Computed values

AlMe3 adsorbed on a free monolayer of MoSe2 (coverage 0.66 per nm², intact) was studied in r2SCAN+rVV10, where its minimum Al-Se distance between adsorbate Al and surface Se equals 2.94 Å.